DFT results

cesium protactinium fluoride (Cs2PaF7) [C2/c], (20-1)-oriented surface, top layer F, then F, from the bulk band edges / HSE / valence band maximum below the vacuum level: 9.70 eV
pyrite-type zinc diselenide, (210)-oriented surface, top layer half a plane of Zn, then Se, from the bulk band edges / HSE / valence band maximum below the vacuum level: 5.66 eV
ZnIn2TeSe3 [P1], In vacancy, site 1a at 0.49 0.52 0.0 / r2SCAN+rVV10 with HSE06 band edges (remark: further charges may be stable) / number of unpaired electrons in the +2 charge state: 1 / number of unpaired electrons in the +1 charge state: 0.00 / number of unpaired electrons in the -2 charge state: 1 / number of unpaired electrons in the -3 charge state: 0.00
Sr2BiGaO6 [I4/m], (001) surface, ending in Sr2O2 over BiGaO4, from the bulk band edges / r²SCAN / EA: 3.26 eV
rutile stannic oxide [P4_2/mnm], zinc–fluorine defect pair (Zn_Sn–F_O) / PBE0 / trap level Et − Ev (+/0): 0.89 eV / trap level Et − Ev (0/−): 1.36 eV
Ag3BiS3 [P21/c], S vacancy, site 4e at 0.44 0.66 0.6 / r2SCAN with HSE06 band edges (remark: further charges may be stable) / zero-phonon line (ZPL) for hole capture at q = -2: 1.38 eV / reorganization energy for hole capture by the q = -2 defect: 0.38 eV / mean phonon energy ħω for hole capture at q = -2: 13 meV / Huang–Rhys factor S (lower bound, hole capture, q = -2): 29.2 / classical nonradiative hole-trapping barrier (defect charge -2 before capture): 0.66 eV / luminescence band maximum for radiative capture of a hole by the defect with charge -2: 1.00 eV
barium strontium oxide (BaSr2O3) [Immm], barium vacancy (V_Ba) / r2SCAN with HSE06 band edges / number of unpaired electrons in the -1 charge state: 1 / number of unpaired electrons in the -2 charge state: 0.00
wurtz-kesterite Ag2ZnSiS4, silver-on-zinc antisite defect (Ag_Zn), in the growth environment that most promotes this defect / r2SCAN with HSE06 band edges (remark: further charges may be stable) / E_form (EF at midgap): -0.16 eV
lithiotantite (LiTa3O8), (10-1)-oriented surface, top layer O, then 2 O and O, from the bulk band edges / HSE / valence band maximum below the vacuum level: 10.00 eV
Zr3AlC2 MAX phase [P6_3/mmc], dilute substitutional oxygen on the carbon site (O_C) / r²SCAN (remark: with a chemical potential of -1.72 eV for the replaced atom) / enthalpy of dissolution of the solute from its elemental form: -5.56 eV
barium antimonide (Ba2Sb3) [P2_1/c], neutral antimony vacancy (V_Sb), lattice site 4e, (x, y, z) = (0.41, 0.71, 0.67), at the Sb-rich chemical potential / r2SCAN+rVV10 / unrelaxed defect formation energy: 1.54 eV / Δμ_tot: 1 μ_B
SFWO [P2_1/c] / r2SCAN+U / energy above the convex hull: 0.0 meV per atom / mass density: 6.69 g/cm³